Computed values

crystal & symmetry & case & method & calculated band gap [eV] & lab value \\
\hline
Fr2CdH4 & I4/mmm & on the lattice of Fr2MgH4 & AM05+SOC & 1.43 & - \\
Au$_{2}$Ba$_{2}$Ge$_{4}$SbSn & Amm2, No. 38 & - & r²SCAN & 0.00 & - \\
InRh$_{3}$ & I4/mmm, No. 139 & on the lattice of Pd3In & PBEsol+DMFT & 0.00 & - \\
AuGaSe$_{2}$ & P4$_{2}$/m, No. 84 & +1% biaxial strain in the (110) plane & TPSS & 2.46 & - \\
Au$_{4}$CaLaPd$_{6}$ & Immm, No. 71 & - & GGA-PBEsol & 0.00 & - \\
AlB$_{4}$N$_{5}$ & I$\bar{4}$, No. 82 & +4.5% biaxial strain in the (001) plane, other dimensions held & vdW-DF2 & 4.15 & - \\
MoN & P63/mmc & -2.4% biaxial strain in the (11-20) plane & HSE & 0.00 & unstrained MoN (phase not stated): band gap = 0 eV (a metal, no gap) \\
AgO$_{2}$Sr & P4/mmm, No. 123 & +1.6% uniaxial strain along [001] & HISS & 0.00 & - \\
cadmium orthosilicate & I4/mmm, No. 139 & on the lattice of Sr2SiO4 & HISS & 2.62 & - \\
AsF$_{5}$N$_{2}$ & Immm, No. 71 & - & HSE06+D3(BJ) & 6.94 & - \\
Cs2CaZn2Se3S & Cm & - & r²SCAN+rVV10 & 2.51 & - \\
ordered Al$_{0.4}$In$_{0.6}$N & Imm2, No. 44 & - & HSE & 1.79 & Al0.4In0.6N (alloy, P63mc): optical gap = 2.3 eV (film, 298 K, apparent gap, high residual carrier concentration, optical transmittance) \\
Ca$_{2}$LaO$_{6}$Ta & R$\bar{3}$, No. 148 & on the lattice of Sr2LaTaO6 & HSE & 5.09 & - \\
ordered Hg$_{0.5}$Zn$_{0.5}$S$_{0.5}$Te$_{0.5}$ & I2$_{1}$2$_{1}$2$_{1}$, No. 24 & - & r²SCAN & 0.68 & - \\
Ag2O3 & Fdd2 & +3% uniaxial strain along [001], other dimensions held & DD-RSH-CAM+SOC & 2.27 & - \\
AgInMnS$_{3}$ & P1, No. 1 & - & HSE & 1.73 & - \\